{"compound": "Cs2KNiO3", "space_group": "P2_1/m, #11", "method": "r²SCAN", "density [g/cm³]": 4.04, "energy above competing phases [meV/atom]": 21, "cohesive energy [eV/atom]": 3.48}
{"compound": "Hf3SiC2", "space_group": "P6_3/mmc, #194", "method": "r²SCAN", "density [g/cm³]": 11.21, "energy above competing phases [meV/atom]": 58, "cohesive energy [eV/atom]": 7.45, "states at Fermi level [per eV per atom]": 0.27}
{"compound": "BaThAs2", "space_group": "Fd-3m, #227", "method": "r2SCAN+rVV10", "volume [Å³/atom]": 32}
{"compound": "CH3SCl3", "space_group": "P-1", "method": "r2SCAN+D4", "volume [Å³/atom]": 17}
{"compound": "Li2ZnO2", "space_group": "P2_1/c, #14", "method": "r²SCAN", "energy above competing phases [meV/atom]": 44}
{"compound": "CaMg2As2", "space_group": "P-3m1, #164", "method": "r2SCAN+rVV10", "formation energy [eV/atom]": -1.1}
{"compound": "LiEuF3", "space_group": "Pnma", "method": "r²SCAN", "formation energy [eV/atom]": -3.7}
{"compound": "Rb3NaPd2H4", "space_group": "P2_1/m, #11", "method": "r²SCAN", "electronic permittivity by r2SCAN": 5.48}
{"compound": "sodium hexafluoronickelate(III)", "space_group": "P2_1/m, #11", "method": "r2SCAN+U", "formation energy [eV/atom]": -2.6}
{"compound": "RbCaRh4P4", "space_group": "P4/mmm", "method": "r²SCAN", "density [g/cm³]": 5.96, "cohesive energy [eV/atom]": 4.73, "states at Fermi level [per eV per atom]": 0.42}
{"compound": "zinc aluminate spinel", "space_group": "Fd-3m, #227", "method": "GGA-PBE", "density [g/cm³]": 4.46, "energy above competing phases [meV/atom]": -63, "cohesive energy [eV/atom]": 5.52, "measured": "density = 4.55 g/cm³ (gahnite)"}
{"compound": "Ba2ZnP2", "space_group": "Ibam, #72", "method": "r2SCAN+rVV10", "density [g/cm³]": 4.73, "energy above competing phases [meV/atom]": -46, "cohesive energy [eV/atom]": 3.76}
{"compound": "molybdenum mononitride", "space_group": "P-6m2, #187", "method": "GGA-PBEsol", "formation energy [eV/atom]": -0.5, "measured": "MoN (phase not stated): formation enthalpy = -70 kJ/mol"}
{"compound": "CsOsO3", "space_group": "P6_3/mmc, #194", "method": "r²SCAN", "largest atomic moment [μB]": 0.93, "magnetisation [T]": 0.00, "lead of parallel spins over the best other order [meV per magnetic atom]": -181}
{"compound": "V3Re3Os2B4", "space_group": "P1", "system": "no spin", "method": "r²SCAN", "formation energy [eV/atom]": -0.5}
{"compound": "HfAg2Cd", "space_group": "Fm-3m", "method": "r²SCAN", "shear modulus [GPa]": 33, "Young's modulus [GPa]": 91}